Calculated properties

r²SCAN+rVV10 gives HgI2O2Sr2 (space group C2/m) a number of electrons in occupied 5d states per Hg atom of 9.7, an occupied Hg 5d band centre relative to the VBM of -5.92 eV, a number of electrons in occupied 2p states per O atom of 5.3, an occupied O 2p band centre relative to the VBM of -1.76 eV, a number of electrons in occupied 5p states per I atom of 5.7 and an occupied I 5p band centre relative to the VBM of -1.51 eV.
r2SCAN meta-GGA gives La2NPd (space group Cmcm) a reflectance at 450 nm of 34 %, a reflectance at 550 nm of 39 %, a reflectance at 633 nm of 47 % and a reflectance at 650 nm of 47 %.
r2SCAN meta-GGA gives La2Ni3PdSn4 (space group P-4m2) a Ni–Sn nearest-neighbor distance of 2.52 Å, a Pd–Sn nearest-neighbor distance of 2.63 Å and a La–Ni nearest-neighbor distance of 3.38 Å.
r²SCAN+rVV10 predicts that Br6KPrSr (space group P-31c) (remark: 4f levels left out) has a theoretical VBM–CBM gap of 4.6 eV.
r2SCAN meta-GGA predicts that Ag4Au5Pd2 (space group C2/m) has a PDOS(EF) of palladium 4d orbitals per eV per atom of Pd of 0.40, a PDOS(EF) of silver 4d orbitals per eV per atom of Ag of 0.038 and a PDOS(EF) of gold 5d orbitals per eV per atom of Au of 0.085.
r2SCAN meta-GGA gives ordered TiMnFeGa0.5Al0.5 (space group P-4m2) a ΔHf of -0.3 eV atom⁻¹.
r2SCAN meta-GGA gives B4Ru5Zr2 (space group Pbam) a shortest B–B distance of 1.74 Å, a Ru–B nearest-neighbor distance of 2.16 Å and a Zr–Ru nearest-neighbor distance of 2.71 Å.
r²SCAN+rVV10 predicts that C9H6S2 (space group P-1) has a rigidity modulus of 6.8 GPa, an E-modulus of 17.3 GPa, a Poisson's ratio (μ) of 0.27, a density ρ of 1.56 g cm⁻³, a bulk modulus −V(∂P/∂V) of 11.9 GPa and a universal anisotropy index A^U of 2.0.
r2SCAN meta-GGA predicts that MnMoPt14 (space group P4/mmm) has a Mn spin moment magnitude (with SOC) of 4.07 μB.
r²SCAN+rVV10 predicts that IrPd3Te8 (space group C2/m) has a real permittivity ε′ at 633 nm of -11 and an imaginary permittivity ε″ at 633 nm of 24.
r2SCAN meta-GGA gives Be2Co (space group Cmcm) a reflectance at 450 nm of 50 %, a reflectance at 550 nm of 52 %, a reflectance at 633 nm of 51 % and a reflectance at 650 nm of 50 %.
r2SCAN meta-GGA gives AgCaLaSi3 (space group Fmmm) a shortest Si–Si distance of 2.36 Å, an Ag–Si nearest-neighbor distance of 2.44 Å, a La–Si nearest-neighbor distance of 3.18 Å and a Ca–Ag nearest-neighbor distance of 3.24 Å.